Computed values

Within PBEsol on HSE06 geometries, N on O's site next to interstitial H in α-quartz SiO2 (space group P3221) (charge +1, spin 1/2, about C1 symmetry, nucleus: O with 2 Si at 1.59 to 1.63 Å, 2.62 Å from the atom with the most spin) is found to have a ¹⁷O Fermi contact term of -4.96 MHz, a uniaxial hyperfine constant b of the oxygen-17 nucleus (A∥ = a + 2b) of -6.73 MHz, a ¹⁷O quadrupole coupling constant of -4.68 MHz and a net unpaired spin inside the atomic Voronoi polyhedron of 0.039 electrons.
Within DD-PBE0 on HSE06 geometries, a molybdenum interstitial defect in monoclinic HfO2 (charge -3, spin 1/2, about C1 symmetry, nucleus: O with 3 Hf at 2.01 to 2.14 Å, 3.1 Å from the atom with the most spin) (remark: this charge is never the stable one) is found to have a ¹⁷O Fermi contact term of -18.8 MHz, a uniaxial hyperfine constant b of the oxygen-17 nucleus (A∥ = a + 2b) of -5.45 MHz, a ¹⁷O quadrupole coupling constant of 1.09 MHz and a net unpaired spin inside the atomic Voronoi polyhedron of 0.054 electrons.
The oxygen–oxygen complex (O_i–O_i) in alpha-Al2O3 (charge -1, spin 1/2, about C1 symmetry, nucleus: O with 4 Al at 1.81 to 2.03 Å, 4.05 Å from the atom with the most spin) was studied in PBEsol on HSE06 geometries (remark: this charge is never the stable one), where its ¹⁷O Fermi contact term equals -24.2 MHz, its uniaxial hyperfine constant b of the oxygen-17 nucleus (A∥ = a + 2b) equals -7.68 MHz, its ¹⁷O quadrupole coupling constant equals 1.70 MHz and its net unpaired spin inside the atomic Voronoi polyhedron equals 0.044 electrons.